Calculated properties

With r²SCAN with semicore states, we obtain for an O atom (bonded to 3 In and 1 Ga at 1.89 to 2.30 Å) in indium gallium oxide (amorphous, 1 In per 1 Ga) (undefected host, quenched structure no. 3) (remark: such values missed their lab check; a learned potential made the glass) a ¹⁷O quadrupolar coupling constant C_Q of 2.49 MHz.
Calculations on an O atom (bonded to 3 Ga; 2.66 Å from the defect) at an O vacancy holding two H (charge +2; as one H on metal and a hydroxyl; the missing O was bonded to 3 Ga; nearest metals Ga at 1.6 Å, Ga at 2.0 Å, Ga at 2.3 Å, Zn at 3.1 Å and Ga at 3.2 Å) in amorphous Ga-Zn oxide (Ga:Zn = 2:1) with LAK on r²SCAN geometries (remark: such values missed their lab check; a learned potential made the glass) yield a ¹⁷O quadrupolar coupling constant C_Q of 5.61 MHz.
Calculations on an O atom (of a hydroxyl; neighbours Ga at 1.84 Å (which has 4 O), In at 2.12 Å (5 O); H at 1.042 Å; 1.04 Å from the defect) at interstitial H (charge +1; as a hydroxyl; nearest metals Ga at 2.3 Å, In at 2.7 Å, In at 2.8 Å, Ga at 2.8 Å and In at 3.0 Å) in amorphous form of InGaZnO4 with DFT (r2SCAN) (remark: such values missed their lab check; a learned potential made the glass) yield a ¹⁷O quadrupolar coupling constant C_Q of 5.64 MHz and an EFG asymmetry parameter η of 0.09.
With LAK on r²SCAN geometries, we obtain for an O atom (bonded to 1 In and 3 Zn; 3.96 Å from the defect) at interstitial H (charge -1; as a hydroxyl; nearest metals Ga at 2.5 Å, In at 2.7 Å, Ga at 2.8 Å, In at 3.0 Å and Zn at 3.1 Å) in amorphous oxide with a metal composition of In:Ga:Zn = 1:1:2 (remark: such values missed their lab check; a learned potential made the glass; the structure isn't a minimum in HSE06; metals trap two of the electrons, and in HSE06 such forms are almost never as stable as charge +1; includes a lasting rearrangement of the glass) a ¹⁷O quadrupolar coupling constant C_Q of 0.66 MHz.
With HSE06 on r²SCAN geometries, we obtain for an O atom (bonded to 3 Zn; 3.86 Å from the defect) at interstitial H (charge +1; as a hydroxyl; nearest metals Zn at 2.6 Å, Zn at 2.7 Å, Zn at 2.8 Å, Zn at 3.0 Å and Zn at 3.0 Å) in gallium zinc oxide (amorphous, 1 Ga per 5 Zn) (remark: such values missed their lab check; a learned potential made the glass; includes a lasting rearrangement of the glass) a ¹⁷O quadrupolar coupling constant C_Q of 4.85 MHz.
With LAK on r²SCAN geometries, we obtain for an O atom (bonded to 3 In; 2.73 Å from the defect) at an O vacancy holding one H (charge -1; as H on metal; the missing O was bonded to 2 In, 1 Ga and 1 Zn; nearest metals Ga at 1.9 Å, Zn at 1.9 Å, In at 2.1 Å, In at 2.3 Å and In at 3.7 Å) in amorphous oxide with a metal composition of In:Ga:Zn = 3:1:2 (remark: such values missed their lab check; a learned potential made the glass; metals trap two of the electrons, and in HSE06 such forms are almost never as stable as charge +1) a ¹⁷O quadrupolar coupling constant C_Q of 4.54 MHz.
With HSE06 on r²SCAN geometries, we obtain for an O atom (bonded to 1 In, 2 Ga and 1 Zn; 2.93 Å from the defect) at interstitial H (charge -1; as H on metal; nearest metals Ga at 1.6 Å, Zn at 2.1 Å, Ga at 2.7 Å, Ga at 3.1 Å and Ga at 3.2 Å) in amorphous oxide with a metal composition of In:Ga:Zn = 1:2:1 (remark: such values missed their lab check; a learned potential made the glass; usually not the lowest form at this charge; includes a lasting rearrangement of the glass) a ¹⁷O quadrupolar coupling constant C_Q of -2.76 MHz.
Calculations on an O atom (bonded to 3 In; to 3 In and 1 Zn without the defect; 2.07 Å from the defect) at an O vacancy (charge +2; the missing O was bonded to 4 In; nearest metals In at 2.4 Å, In at 2.4 Å, In at 2.5 Å, In at 2.7 Å and Zn at 3.0 Å) in indium zinc oxide (amorphous, 1 In per 2 Zn) with HSE06 on r²SCAN geometries (remark: such values missed their lab check; a learned potential made the glass; the structure isn't a minimum in HSE06) yield a ¹⁷O quadrupolar coupling constant C_Q of 4.25 MHz.